Calculated properties

reaction Ir(Cp)* → Ir* + (Cp)* on Si-terminated IrSi(011) (axes b < a < c); r2SCAN+rVV10//rev-vdW-DF2 (remark: the same calculation in rev-vdW-DF2 missed its lab check; a much lower path may exist; DFT didn't follow the whole path); activation barrier from the adsorbed reactant: 2.18 eV
the reaction CNH2* → CNH* + H* on Si-terminated MnP-type RhSi(011) (axes b < a < c); rev-vdW-DF2 (remark: this method missed its lab check); activation barrier from the adsorbed reactant: 1.04 eV